Simulation summary

At the HSE level, a (110) slab of MgZrZn2 (~9 Å thick, outermost Mg replaced by Li) shows a density of states N(E) averaged over approximately EF ± 0.2 eV of 0.460 states/eV per atom.
According to r²SCAN, the Ti2Rh(001) surface (space group Cmcm, orthorhombic) (t_film = 6.5 Å) has a density of states N(E) averaged over approximately EF ± 0.2 eV of 1.287 states/eV per atom.